{"formula": "NaGeSb", "sg": "P63mc", "xc": "HSE", "calculated minimum direct band gap [eV]": 0.983, "mh* (harmonic average over directions) [m_0]": 0.305}
{"formula": "LiInTe2 (lithium indium ditelluride)", "sg": "P-3m1", "xc": "PBE0+SOC", "calculated minimum direct band gap [eV]": 2.096, "measured": "LiInTe2 (tetragonal, I-42d): band gap = 1.5 eV (direct)"}
{"formula": "Cd6S5Se", "sg": "C2/m", "xc": "HISS", "calculated minimum direct band gap [eV]": 1.355}
{"formula": "Zr2SnS6", "sg": "C2/m", "xc": "HSE", "calculated minimum direct band gap [eV]": 1.959, "mh* (harmonic average over directions) [m_0]": 0.883}
{"formula": "LiHfNO", "sg": "Pmmn", "xc": "HSE", "calculated minimum direct band gap [eV]": 3.086}
{"formula": "davemaoite (monocalcium silicate)", "sg": "Pm-3m", "xc": "B1WC", "calculated minimum direct band gap [eV]": 6.886}
{"formula": "KBaAs", "sg": "F-43m", "xc": "HSE", "calculated minimum direct band gap [eV]": 1.981}
{"formula": "CsRbCdZn2O4", "sg": "Cm", "xc": "DD-RSH-CAM", "calculated minimum direct band gap [eV]": 4.124}
{"formula": "ZnSe (zinc monoselenide)", "case": "ε_[111] = -3%, uniaxial", "xc": "HSE", "calculated minimum direct band gap [eV]": 2.337, "measured": "ZnSe (F-43m): band gap = 2.7 eV (p-type)"}
{"formula": "Sn2TiS3Se3", "sg": "P3m1", "case": "under 2 GPa pressure", "xc": "GW (G0W0 from HSE06)", "calculated minimum direct band gap [eV]": 1.361}
{"formula": "Ca3NSb", "sg": "Pm-3m", "case": "under 1.5 GPa pressure", "xc": "HSE06@PBE", "calculated minimum direct band gap [eV]": 1.290}
{"formula": "ordered In0.25Al0.75P0.5Sb0.5", "sg": "R3m", "xc": "TASK", "calculated minimum direct band gap [eV]": 1.501}